Within vdW-DF3-opt2, EuPO$_4$ (P2$_1$/c) is found to have a net spin moment of 1.00 Bohr magnetons per atom.
Within r2SCAN+D4, Sc$_3$CrO$_6$ (R-3) (remark: in its own antiferromagnetic order) is found to have a net spin moment of 0.00 Bohr magnetons per atom.